Ca3Ag2Al7 (R-3m), (10-11)-oriented surface, terminated by half a plane of Ca over Al | r²SCAN | work function Φ: 3.06 eV
Ba2SrTeO6 (R-3), N atom occupying an O lattice site | DD-RSH-CAM | (3+/2+) defect level above the top of the valence band: 0.88 eV | (3+/2+) defect level below the bottom of the conduction band: 6.11 eV | (2+/+) defect level above the top of the valence band: 2.56 eV | (2+/+) defect level below the bottom of the conduction band: 4.43 eV | (+/0) defect level above the top of the valence band: 2.75 eV | (+/0) defect level below the bottom of the conduction band: 4.25 eV
Ti2Ni2AlBi (I-42d), C atom occupying a Bi lattice site | r2SCAN with HSE06 band edges (remark: further charges may be stable) | number of unpaired spins in charge state 0: 1 | number of unpaired spins in charge state -1: 0.00
Cs2KTiF6 (Immm), (101)-oriented surface, terminated by half a plane of K over Cs, from the bulk band edges | r2SCAN+U (remark: The ionisation energy lies outside the usual range, so it may be wrong) | electron affinity: -0.28 eV
CaMoB3 (P21/m), neutral vacancy on the Ca sublattice, Ca-rich limit | r²SCAN | formation energy before geometry optimization: 2.53 eV | total magnetic moment change ΔM: 0.0 μ_B
Li2CN2 (I4/mmm), S on N's site | r2SCAN with HSE06 band edges | ZPL position for hole capture by a center of charge 0: 2.80 eV | lattice reorganization energy λ (h⁺ capture, initial q = 0): 2.03 eV | avg. phonon energy (h⁺ capture at q = 0): 73 meV | lower-bound Huang-Rhys factor for capture of a hole by the defect with charge 0: 27.8 | classical activation barrier to radiationless hole capture at a centre of charge 0: 0.07 eV
Sr6CaZr(BO3)6 (R-3), F atom occupying an O lattice site, 18f position, fractional coordinates 0.01, 0.26, 0.19, synthesis conditions most favouring the defect | r2SCAN with HSE06 band edges (remark: further charges may be stable) | formation energy with the Fermi level at midgap: 0.48 eV
CuxAg1−xCrSe2 (x = 0.75) (R3m), statistically disordered mixed crystal | r²SCAN | mean nearest-neighbour Cu–Cr distance: 2.80 Å | mean nearest-neighbour Cu–Se distance: 2.46 Å | mean nearest-neighbour Ag–Cr distance: 2.95 Å | mean nearest-neighbour Ag–Se distance: 2.62 Å